Q: What does optB88-vdW//rev-vdW-DF2 give for Mo(PF3)6* on Si-terminated tetragonal MoSi2(112) precovered with 15.7 Si*/nm² (slab cell with a surface area of 1.65 nm²) (remark: the same calculation in rev-vdW-DF2 missed its lab check on clean surfaces; the surface itself rearranges; the layer rearranges into a lower form than its reference; the search may have missed a lower arrangement of the layer; the layer is metastable)?
A: The adsorption energy (negative if bound) is -1.52 eV and the change in adsorption energy from the clean surface (positive if weaker) is -0.79 eV.

Task: estimate the HSE06-D3//r2SCAN+rVV10 result for SiMe3(OMe) adsorbed on diamond(100)-(2×1), with one H on each dimer atom (molecular adsorbate, areal density 0.99 nm⁻²) (remark: not checked against measurements).
Answer: adsorption energy (negative if bound) -0.45 eV

Task: estimate the rev-vdW-DF2//r2SCAN+rVV10 result for imidazole adsorbed on hydroxylated α-Al2O3(0001), with 15.3 bridging OH per nm² (molecular adsorbate, areal density 0.73 nm⁻²) (remark: not checked against measurements).
Answer: adsorption energy (negative if bound) -0.60 eV

Task: estimate the r2SCAN+rVV10//rev-vdW-DF2 result for Ni(acac)2 adsorbed on Al/Ni-terminated NiAl(110) (acac: acetylacetonate) (remark: the same calculation in rev-vdW-DF2 missed its lab check).
Answer: adsorption energy (negative if bound) -2.35 eV and formation energy (against Ni(s), CH4(g), H2O(g) and H2(g)) 10.07 eV

Task: estimate the rev-vdW-DF2 result for SiH3OC(CH3)(CHC(CH3)(O)) on Rh(111) (remark: this method missed its lab check; a lower, chelated state may have been missed; some starts fell apart, so it may be short-lived).
Answer: adsorption energy (negative if bound) -1.84 eV and formation energy (against CH4(g), H2O(g), SiH4(g) and H2(g)) 3.31 eV

Q: What does rev-vdW-DF2 give for BH3/W(110) (remark: this method missed its lab check)?
A: The adsorption energy (negative if bound) is -3.16 eV.

Q: What does r2SCAN+rVV10 give for GeH4 adsorbed on TiN(111), with a full layer of O in the places of the next N (coverage 1.08 per nm², intact) (remark: not checked against measurements; an idealized termination)?
A: The adsorption energy (negative if bound) is -0.22 eV.

Task: estimate the ωB97M-V//r2SCAN+rVV10 result for acetone adsorbed on hydroxylated monoclinic HfO2(-111), with 2.3 terminal OH and 2.3 bridging OH per nm² (molecular adsorbate, areal density 0.76 nm⁻²) (remark: not checked against measurements; a bond of the surface opens).
Answer: adsorption energy (negative if bound) -1.36 eV

Q: What does rev-vdW-DF2 give for benzotriazole adsorbed on bare RuAl(110) (coverage 1.00 per nm², intact) (remark: the same calculation in r2SCAN+rVV10 missed its lab check)?
A: The adsorption energy (negative if bound) is -2.49 eV.

Q: What does rev-vdW-DF2 give for TaF5 adsorbed on bare NiSi(010), in the setting Pnma, whose b is the shortest axis (coverage 0.89 per nm², intact) (remark: not checked against measurements; partly dissociated, with a bond stretched by over 18%; the thin slab distorts; counts from the monomer, though the vapour can be largely dimers; at best metastable, as a reacted form is lower in r2SCAN+rVV10)?
A: The adsorption energy (negative if bound) is -1.14 eV.

Task: estimate the r2SCAN+rVV10 result for Si2H6 adsorbed on bare Cu(111) (coverage 1.14 per nm², intact) (remark: this method missed its lab check; partly dissociated, with a bond stretched by over 18%; at best metastable, as a reacted form is lower in r2SCAN+rVV10).
Answer: adsorption energy (negative if bound) -1.49 eV

Q: What does RPA@PBEsol//r2SCAN+rVV10 give for MoF6 adsorbed on β-Si3N4(0001) with 6.0 OH and 6.0 NH per nm² (coverage 0.67 per nm², intact) (remark: not checked against measurements; the surface is metastable, as it has a lower form; a bond of the surface opens)?
A: The adsorption energy (negative if bound) is -0.37 eV.

Task: estimate the r2SCAN+rVV10 result for ZnEt2 adsorbed on bare InP(110) (molecular adsorbate, areal density 0.68 nm⁻²) (remark: this method missed its lab check).
Answer: adsorption energy (negative if bound) -1.19 eV

Task: estimate the rev-vdW-DF2//r2SCAN+rVV10 result for atomic Cl adsorbed on a free monolayer of h-BN (areal density of adsorbates: 0.74 nm⁻²) (remark: not checked against measurements).
Answer: adsorption energy (negative if bound) -0.73 eV and adsorption energy (against half a free Cl2 molecule) 0.69 eV

Q: What does RPBE-D3//r2SCAN+rVV10 give for TiCl4 adsorbed at the bare (001) facet of anatase-phase TiO2 (molecular adsorbate, areal density 0.78 nm⁻²) (remark: not checked against measurements; partly dissociated, with a bond stretched by over 18%; the real surface's reconstruction is left out; at best metastable, as a reacted form is lower in r2SCAN+rVV10; a bond of the surface opens)?
A: The adsorption energy (negative if bound) is -2.51 eV.

Q: What does RPBE-D3//r2SCAN+rVV10 give for α-cristobalite SiO2(101) (4.9 single silanols per nm²) with adsorbed Fe(CO)5 (molecular adsorbate, areal density 0.61 nm⁻²) (remark: the same calculation in r2SCAN+rVV10 missed its lab check)?
A: The adsorption energy (negative if bound) is -0.46 eV.